Calculated properties

r²SCAN+rVV10 predicts that Sr2CuAu3Sb4 [P-4m2] has a D<sub>calc</sub> of 8.85 g cm⁻³.

r2SCAN meta-GGA gives CuS (copper(II) sulfide) [P6<sub>3</sub>mc] a NN Cu–S separation of 2.23 Å.